zinc monoselenide, substitutional H on the Se site (HSe), +1 charge state, H displaced from the lattice site on relaxation, without phonon–carrier scattering
functional: PBEsol (partly with r2SCAN force constants) + T-matrix and Boltzmann transport
remark: the same calculation in r2SCAN missed its lab check on dopants that give free carriers; the defect's scattering is probably a little low
critical defect concentration for a 10% drop in κL at 300 K: 7e+18 cm⁻³
critical defect concentration for a 50% drop in κL at 300 K: 1e+20 cm⁻³

rutile germanium(IV) oxide in P4_2/mnm, #136, substitutional Rh on the Ge site (RhGe), ground-state configuration in each charge state
functional: r2SCAN
remark: the supercell may bias an open shell's anisotropy; not checked against measurements
minimum eigenvalue of the elastic dipole tensor P(q = +1), electron chemical potential at the VBM (positive for a defect that expands the host): 4.0 eV
second-largest principal value of the elastic dipole tensor Pij at q = +1 with the Fermi level at the valence band edge (positive sign for expansion): 5.8 eV
largest principal elastic dipole component, q = +1, Fermi level referenced to and set at the VBM (positive sign for lattice dilation): 10.1 eV

Na_1 on Pt(100)
functional: transition-state theory on r2SCAN+rVV10
remark: this method missed its lab check on barriers
Γ_hop per path in the easiest direction at 25 °C: 3e+09 s⁻¹
Γ_hop per path in the easiest direction at 100 °C: 1.2e+10 s⁻¹
Γ_hop per path in the easiest direction at 250 °C: 5.4e+10 s⁻¹

aluminium nitride, H in an interstitial position adjacent to substitutional Sc on the Al site (H_i–Sc_Al), charge 0, spin 1/2, about Cs symmetry, nucleus: N with 3 Al at 1.87 to 1.88 Å, 1 Sc at 2.11 Å and 1 H at 2.15 Å, 2.15 Å from the atom with the most spin
functional: DD-PBE0 on HSE06 geometries
remark: this charge is never the stable one
¹⁴N isotropic hyperfine coupling constant: 10.2 MHz
dipolar hyperfine coupling T of ¹⁴N (A∥ = A_iso + 2T): 3.74 MHz
¹⁴N NQCC: -0.76 MHz
Voronoi atomic spin population ρ: 0.066 electrons

MoS2 (2H polytype, P63/mmc) containing 5.8×10²⁰ V atoms per cm³ on 3.12% of its Mo lattice sites, ordered uncharged dopants in a bulk layered crystal, r2SCAN+rVV10-optimized lattice of the undoped material, spin-orbit effects ignored
functional: r2SCAN on r2SCAN+rVV10 geometries
remark: the same calculation in HSE06 missed its lab check
calculated change in the gap between the host-like VBM and CBM on doping: -0.038 eV

reaction Ti(NH2)Cp2* → TiCp2(NH)* + H* on N/Ti-terminated TiN(100)
functional: harmonic transition-state theory on RPBE//rev-vdW-DF2
log10 k_fwd (s⁻¹) at 200 °C: 2.8
log10 k_fwd (s⁻¹) at 300 °C: 4.6
log10 k_fwd (s⁻¹) at 400 °C: 5.8
log10 of the reverse reaction rate per site in s⁻¹ at unit coverages and 300 °C: 6.3

Zn2SnO4 (P4122) with Hf on 6.25% of the Zn sites (1.5×10²¹ cm⁻³), periodic array of neutral dopants, site beside 6 O, at the undoped r2SCAN lattice, site symmetry 2, no spin-orbit coupling
functional: HSE06 on r2SCAN geometries
remark: not checked against measurements; another form is close in energy, and other methods may prefer it
doped-to-undoped band velocity ratio at the Fermi surface, corrected for supercell band folding: 0.98
spectral weight of the band crossing EF after unfolding: 96 %
fraction of the band's weight on hafnium at the Fermi surface: 1.6 %
wavefunction weight of the undoped band on the replaced atom at kF: 0.8 %

Ta(NtBu)(NEt2)3 adsorbed on bare Ti(0001), molecularly adsorbed at 0.64 per nm²
functional: rev-vdW-DF2
remark: the same calculation in r2SCAN+rVV10 missed its lab check; at best metastable, as a reacted form is lower in r2SCAN+rVV10
E_ads (negative for stable adsorption): -2.73 eV

molybdenum in Im-3m, #229, freestanding 1.18-nm-thick (111)-oriented thin film, thickness: 13 atomic layers, adsorbate: H (ordered, top side only), coverage: 5.8 atoms/nm²
functional: RPBE on rescaled r2SCAN geometries
density of states at the Fermi energy per conductor atom: 0.751 states/(eV atom)

titanium trialuminide in I4/mmm, #139, antisite mixing between the sublattices, D0₂₂, long-range order parameter S = 0.75 (S = 1 fully ordered, S = 0 random), ferromagnetic starting moments
functional: PBEsol
remark: relaxed without spin
typical Ti–Ti NN distance: 2.84 Å
typical nearest-neighbor distance from Ti to Al: 2.72 Å
typical Al–Al NN distance: 2.73 Å

BN in F-43m, La on B's site next to a vacancy of B, in the lowest form on its migration path
functional: HSE06
remark: not checked against measurements
relaxation volume of the defect with charge -3, electron chemical potential at the VBM: 25.0 Å^3
relaxation volume ΔV_rel of the -3 charge state, Fermi energy at the conduction band edge: 23.4 Å^3

α-quartz SiO2 in P3221, Mg on Si's site next to P on Si's site, net spin 0 μB at charge +1 and 1 μB at charge 0, in a metastable form at charge 0
functional: DD-r2SCAN
remark: it has rearranged away from the named sites; a lower electronic state was found; such values missed their lab check
vertical emission energy for radiative capture of an electron by the defect in charge state +1: 1.79 eV
vertical optical ionization energy, hole to the valence band, initial charge state +1: 8.79 eV

columbium, Ta-vacancy complex (VNb–TaNb), in the energetically most favorable arrangement on its migration route
functional: PBEsol
remark: this method missed its lab check
lowest eigenvalue of the elastic dipole tensor (positive for lattice expansion): -8.8 eV
second-largest principal component of the elastic dipole tensor (positive if the defect expands the lattice): -8.6 eV
maximum eigenvalue of the elastic dipole tensor Pij (positive = expansive): -8.4 eV

CaTiO3 perovskite with 2 Bi on Ca sites and 1 calcium vacancy per 8 f.u., min-energy config. found, stress = 0, SG Pm, axes apc ≤ bpc ≤ cpc
functional: LDA
remark: not checked against measurements
unit-cell dimension a: 3.779 Å
unit cell parameter b: 3.785 Å
cell length c: 3.792 Å
volume per formula unit: 54.23 Å^3

H-Ge(111) surface with each top Ge atom singly terminated, etch step (*Ge)GeHCl2 + HCl(g) → *GeH + GeHCl3(g) (HCl breaking the last Ge-Ge back bond), supercell cross-section 1.25 nm²
functional: r2SCAN+rVV10
length of the newly formed Ge–H bond in the product: 1.54 Å

BPSG with an atomic ratio B:P:Si = 3:2:14 (modeled as Si28B6P4O75), reaction B-O + H2S → B-SH + H-O of one molecule with one B-O bond, for one 1.35 Å bond taken as typical, with O (linking 1 B and 1 Si at 142°) displaced from the attacked B (3-fold coordinated by O)
functional: r2SCAN on r2SCAN+rVV10 geometries
remark: not checked against measurements; the glass is a bond-switching model
relative energy ΔE of the reactant complex (free gas + empty glass = 0): 0.18 eV

diamond (carbon), Ir on a lattice site (IrC), N↑ − N↓ equivalent to 1 μB at q = 0 and 0 μB at q = -1
functional: HISS
configuration coordinate displacement ΔQ for the 0/-1 transition: 1.74 amu^½ Å
maximum atomic displacement between charge states 0 and -1: 0.12 Å

polar orthorhombic (Pca21) ZrO2 with Ga on 6.25% of the cation sites and compensating vacancies on 1.56% of the O sites, (111) film, biaxial strain ε = 0%, one Zr30Ga2O63 quasirandom cell, lowest-lying unconstrained +P to −P path found, 32 f.u.
functional: r2SCAN+rVV10
volume per cation site (TS): 33.94 Å^3
calculated bandgap energy (at the transition state): 4.01 eV

(111) surface of iridium with 25% of its fcc hollows occupied by oxygen in a 2×2 superstructure, surface Ir atom (bonded to O and 9 Ir, and to Br of the adsorbate; 1.1 Å below the adsorbate-free surface's top heavy atom) beside intact adsorbed SiBr4, coverage 0.98 × 10¹⁴ cm⁻²
functional: r2SCAN ΔSCF on r2SCAN+rVV10 geometries
remark: its lab check passed, but had no case like this; at best metastable, as a reacted form is lower
Ir 4f7/2 binding energy (referenced to the Fermi level, calibrated to one measured line): 60.75 eV
Ir 4f7/2 CLS relative to the substrate component: -0.05 eV
Ir 4f7/2 initial-state shift vs. the substrate line: -0.08 eV
Ir 4f7/2 core-level shift from the substrate line (final-state part only): 0.03 eV

hydroxylated (-111) face of monoclinic-phase HfO2 bearing 2.3 terminal and 2.3 bridging OH groups per square nanometer, surface Hf atom (bonded to 6 O, and to Cl of the adsorbate; 1.5 Å below the adsorbate-free surface's top heavy atom; one of 2 alike) beside reacted SiMe2Cl2 (split into C2H6ClSi (on Hf and O) and Cl (on Hf)), coverage 0.76 × 10¹⁴ cm⁻²
functional: r2SCAN on r2SCAN+rVV10 geometries
remark: other products may be lower
atoms-in-molecules (AIM) charge on Hf in the ground state: 2.62 e
Bader charge on core-ionised Hf, counting the hole's positive charge: 2.75 e
initial-state ΔBE(Hf 4f7/2) range across like atoms (max − min): 0.11 eV

polar orthorhombic (Pca21) HfO2 with Gd on 6.25% of the cation sites and compensating vacancies on 1.56% of the O sites, ε = 0% (biaxial), (111) film, Hf30Gd2O63 SQS supercell, uniform P reversal along the tetragonal-mediated path
functional: r2SCAN+rVV10
remark: the tetragonal structure is distorted; 4f levels left out
volume per cation site (TS): 33.68 Å^3
calculated bandgap energy (at the transition state): 4.70 eV

the aqueous cleavage of the Si-N bond of Si(OH)3-NHSi(NH2)3 (a cluster model of silicon nitride) by acid hydrolysis with H3O⁺, 3 further explicit waters, etchant at 1 mol/L, associative path
functional: ωB97M-V/SMD//B3LYP-D4
remark: this method missed its lab check
ΔG(separated reactants → product complex) at 25 °C: -53.6 kJ mol⁻¹

Ni diffusion along the coincident-site Cu(111)/Si3N4(0001) heterointerface (β-Si3N4), 9:1 coincidence cell, rotation angle 0°, Si3N4 strained by -0.3% and -0.3%
functional: r2SCAN
remark: this method missed its lab check; an idealized interface
E_seg relative to the most stable bulk Cu site (negative = bound): -0.31 eV

nitrided SiO2 on Si(001), O atom (bonded to 2 Si at 1.62 Å with an angle of 131°; 3.5 Å from the defect's centre; 2.0 Å into the amorphous SiO2 from the interface) at a Si dangling bond (backed by three Si) with added Cl (charge 0; 0.4 Å into the Si from the interface) in a stack
functional: PBEsol ΔSCF on HSE06 geometries
remark: atoms' shifts narrowly missed their lab check; one small model of the interface
O 1s CLS vs. mean BE inside defect-free a-SiO2: -0.31 eV
initial-state O 1s CLS vs. the mean line of the defect-free a-SiO2 interior: -0.03 eV
final-state relaxation component of the oxygen 1s photoemission shift from the average line inside the amorphous SiO2 before the defect is introduced: -0.28 eV